Simulation summary

## clean monoclinic HfO2(001) slab, surface Hf atom (bonded to 4 O, and to O of the adsorbate; 0.8 Å below the adsorbate-free surface's top heavy atom) beside intact adsorbed MoO2Cl2, adsorption density 0.95 nm⁻²
HSE06 ΔSCF on r²SCAN+rVV10 geometries results
remark: its lab check passed, but had no case like this; the surface is metastable, as it has a lower form; partly dissociated, with a bond stretched by over 18%; its calibration, in a metal, may not carry over; at best metastable, as a reacted form is lower; a bond of the surface opens; less sure for a transition metal in a compound
Hf 4f7/2 core-level binding energy (CLBE, from the surface's pre-adsorption vacuum level, aligned to one measured peak): 21.98 eV